When SrLa2SnO (space group #123) is calculated with r2SCAN+rVV10, the interband ε2 at 3 eV is 10 and the interband ε2 at 5 eV is 6.0.
We ran r2SCAN+rVV10 on GeIrTe4 (space group C2/m) and found that its interband ε2 at 3 eV is 16 and its interband ε2 at 5 eV is 8.1.
We ran r2SCAN on ScHfIr4Si2 (space group #38) and found that its interband ε2 at 3 eV is 15 and its interband ε2 at 5 eV is 8.9.
We ran r2SCAN on TiNbIn2 (space group #123) and found that its interband ε2 at 3 eV is 13 and its interband ε2 at 5 eV is 13.
We ran r2SCAN on Hf2Pt2Cu2InAl (space group #115) and found that its interband ε2 at 3 eV is 14 and its interband ε2 at 5 eV is 13.
We ran r2SCAN on NbV5Sb2 (space group P-4m2) and found that its interband ε2 at 3 eV is 18 and its interband ε2 at 5 eV is 8.0.
When NbZn5 (space group #65) is calculated with r2SCAN, the interband ε2 at 0.5 eV is 16, the interband ε2 at 0.75 eV is 17, the interband ε2 at 1 eV is 18, the interband ε2 at 1.25 eV is 21, the interband ε2 at 1.5 eV is 20 and the interband ε2 at 2 eV is 21.
When Ca3Pd2In9 (space group Immm) is calculated with r2SCAN, the interband ε2 at 3 eV is 13 and the interband ε2 at 5 eV is 5.6.
We ran r2SCAN on SrPdRuO6 (space group P312) and found that its interband ε2 at 0.5 eV is 4.9, its interband ε2 at 0.75 eV is 1.1, its interband ε2 at 1 eV is 2.9, its interband ε2 at 1.25 eV is 4.8, its interband ε2 at 1.5 eV is 3.5 and its interband ε2 at 2 eV is 5.9.
When Sb8Se3 (space group #166) is calculated with r2SCAN+rVV10, the interband ε2 at 0.5 eV is 44, the interband ε2 at 0.75 eV is 29, the interband ε2 at 1 eV is 23, the interband ε2 at 1.25 eV is 25, the interband ε2 at 1.5 eV is 33 and the interband ε2 at 2 eV is 41.
We ran r2SCAN on SrAu4In6 (space group #121) and found that its interband ε2 at 0.5 eV is 103, its interband ε2 at 0.75 eV is 65, its interband ε2 at 1 eV is 56, its interband ε2 at 1.25 eV is 38, its interband ε2 at 1.5 eV is 31 and its interband ε2 at 2 eV is 20.
When Pt (space group I4/mmm) is calculated with r2SCAN, the interband ε2 at 0.5 eV is 55, the interband ε2 at 0.75 eV is 44, the interband ε2 at 1 eV is 33, the interband ε2 at 1.25 eV is 26, the interband ε2 at 1.5 eV is 22 and the interband ε2 at 2 eV is 15.